Calculated properties

Formula, Symmetry, System, Method, Work function φ [eV]
Th5Bi3 (0001) surface, #193, a half layer of Th termination above Th3Bi3, r²SCAN+rVV10, 3.13